First-principles data

Ru<sub>7</sub>Al in P-6m2
functional: r2SCAN
resistivity at 300 K: 12.8 μΩ cm

Pt
functional: r2SCAN
resistivity at 300 K: 10.1 μΩ cm
lab value: resistivity 11 μΩ cm (bulk)

CaPtN in P4/mmm
functional: PBEsol
resistivity at 300 K: 4.2 μΩ cm

ZrWSi in Ima2
functional: r2SCAN
resistivity at 300 K: 46.1 μΩ cm